Computed values

| formula | system | theory | remark | electronic energy difference E(doublet) − E(quartet) [eV] |
|---|---|---|---|---|
| gaseous MoFCl3⁻ | quartet, anion of: trichlorofluoromolybdenum | r²SCAN-D4//ωB97X-D3(BJ) | the doublet is spin-contaminated, so the true gap may differ much | 0.50 |